Li-Rh-Sn compound Li2Rh3Sn (P-3m1), (11-21)-oriented surface by r²SCAN+rVV10 → surface energy γ 1.8 J m⁻²
LiMg4RhF12 (I41md), (112) surface by r2SCAN meta-GGA (remark: may be polar) → surface energy γ 0.9 J m⁻²
F2 O10 Sb1 Sr4 Ta1 Zn2(010) (Cm) by r2SCAN meta-GGA → surface energy γ 1.2 J m⁻²
bismuth oxide (Bi2O5) (C2/c), (31-1)-oriented surface by r2SCAN meta-GGA → surface energy γ 0.4 J m⁻²
Ba1 La1 O1 Sb1(110) (P4/nmm) by r²SCAN+rVV10 → surface energy γ 0.7 J m⁻²
anti-Ruddlesden–Popper Ca4As2O (I4/mmm), (103) surface by r²SCAN+rVV10 → surface energy γ 1.1 J m⁻²
Hg6Si2O7 (C2/m), (111) surface by r2SCAN meta-GGA → surface energy γ 0.3 J m⁻²
As3 Sb1 Si4 V4(001) (P4mm) by r2SCAN meta-GGA → surface energy γ 0.9 J m⁻²